{"formula": "beta-silicon nitride", "case": "P_Si defect, q = -2, S = 1/2, approximately C1 symmetry", "xc": "PBEsol on HSE06 geometries", "remark": "this charge is never the stable one", "combined contribution of all nitrogen atoms to the net spin magnetisation [electrons]": 0.34, "combined contribution of all phosphorus atoms to the net spin magnetisation [electrons]": 0.52, "combined contribution of all silicon atoms to the net spin magnetisation [electrons]": 0.14}